Task: estimate the HSE06 result for the calcium holmium tantalum oxide Ca2HoTaO6 [P21/c] (remark: 4f moments left out).
Answer: magnetization M 0.00 μ_B/atom

Q: What does r²SCAN give for ScInO3 [R-3]?
A: The magnetization M is 0.00 μ_B/atom.

Task: estimate the r²SCAN result for Li12Mo5O24As [P1] (remark: the magnetic order is undecided).
Answer: magnetization M 0.02 μ_B/atom

Q: What does r²SCAN give for Bi2MgSe4 [Imma]?
A: The magnetization M is 0.00 μ_B/atom.

Task: estimate the r²SCAN+U result for MoSiO5 [P4/n].
Answer: magnetization M 0.00 μ_B/atom

Q: What does r²SCAN give for HfV3WOs intermetallic [R3m]?
A: The magnetization M is 0.00 μ_B/atom.

Task: estimate the r²SCAN result for MnPt4 intermetallic [Cmmm].
Answer: magnetization M 0.99 μ_B/atom

Task: estimate the r²SCAN result for NiPd11Zn4 [P-42m].
Answer: magnetization M 0.00 μ_B/atom